Ca2Au2PSb (P3m1) (at 2 GPa) was studied in PBEsol, where its mean atomic volume equals 21.5 Å³ per atom.
Within r²SCAN, La2 Si1 Zn1 (Fm-3m, no. 225) (constrained to the La2AgSi lattice) is found to have an EPC constant λ of 0.522 and an electron mean free path at 300 K of 5.220 nm.
C1 Mg1 Sc2 (R-3m, no. 166) was studied in PBEsol, where its formation energy equals -0.40 eV per atom.
F1 Ga1 Mo1 O4 (P4/nmm, no. 129) (P = 12 GPa) was studied in SOGGA, where its calculated direct gap Eg,dir equals 3.156 eV.
Within MACE-MPA-0 (machine-learned potential), Cs3PS3 (R3m) is found to have a bulk modulus K of 15 GPa.
Se3 Sn1 Te1 Zn3 (P3m1, no. 156) was studied in LDA, where its calculated direct gap Eg,dir equals 0.887 eV.
K1 Lu2 O6 Ta1 (C2/m, no. 12) was studied in r²SCAN, where its formation energy equals -3.33 eV per atom.
Within r²SCAN, LaMgAuAg (R3m) is found to have a formation energy of -0.54 eV per atom.
Ag2 Ni1 W1 (Pmmm, no. 47) was studied in SOGGA, where its mean atomic volume equals 14.6 Å³ per atom.
Within PET-MAD-S 1.6 (machine-learned potential), Cs5F4Br (C2/m) is found to have a bulk modulus K of 17 GPa.
Bi2 S6 Sb1 Sc1 (P1, no. 1) (-1.2% uniaxial strain parallel to [001]) was studied in DD-RSH-CAM, where its calculated direct gap Eg,dir equals 2.528 eV.
Al2 Cu1 Ni1 Pt2 Ti2 (P-4m2, no. 115) (-3% uniaxial strain parallel to [001]) was studied in MACE-MPA-0 (machine-learned potential), where its strain-induced change in total energy equals 1.221 meV per atom and its uniaxial tensile stress (negative in compression) equals -1.119 GPa.
As1 Ga1 In1 Sb1 (P4mm, no. 99) (-0.75% (001) biaxial strain) was studied in r²SCAN, where its ρ0λ within the basal plane equals 11.78 10⁻¹⁶ Ω m², its ρλ product along [001] equals 61.21 10⁻¹⁶ Ω m², its strain-induced change in total energy equals 1.089 meV per atom and its half-trace of the in-plane stress tensor (compression negative) equals -0.819 GPa.
Ni4 Pb1 Sc1 (Cmmm, no. 65) was studied in BEEF-vdW, where its density of states N(E) averaged over approximately EF ± 0.2 eV equals 0.965 states/eV per atom.
Within HSE06, Y3Ru2Au (P4/mmm) (+3% uniaxial strain along [100]) is found to have a density of states N(E) averaged over approximately EF ± 0.2 eV of 0.439 states/eV per atom.
Within HSE06, Ba1 O1 (P63/mmc, no. 194) is found to have a calculated band gap of 3.41 eV. Measurements on Ba1 O1 (NaCl structure, Fm-3m) find a band gap of 3.98 eV (2 K, direct, at X).
Within PBEsol, O4 P1 Sc1 (P21/c, no. 14) (remark: without LO-TO splitting) is found to have a highest optical phonon frequency at Γ of 866 cm-1.
Ga1 K1 Te2 (I4/mcm, no. 140) was studied in SCAN+rVV10, where its formation energy equals -0.76 eV per atom.
Au1 Co1 Li2 O4 (Pm, no. 6) was studied in mBEEF, where its net magnetic moment μ equals 0.00 μ_B/atom.
Ga1 Hg1 Ir1 Rh1 (F-43m, no. 216) was studied in MS2, where its calculated band gap equals 0.00 eV.
Within PBEsol, Al2 Ga1 In1 Sb4 (Amm2, no. 38) is found to have a mean atomic volume of 30.3 Å³ per atom.
Within HSE06, Ge1 Ni2 Si5 Sr2 (Amm2, no. 38) (P = 2 GPa) is found to have a mean atomic volume of 16.9 Å³ per atom.
Al1 Ga1 Na2 S4 (I-4, no. 82) was studied in PBEsol, where its mean atomic volume equals 22.3 Å³ per atom.
Ag1 Ga3 La2 (P3m1, no. 156) was studied in PBEsol, where its lowest optical phonon frequency at Γ (imaginary shown as negative) equals 85.73 cm-1.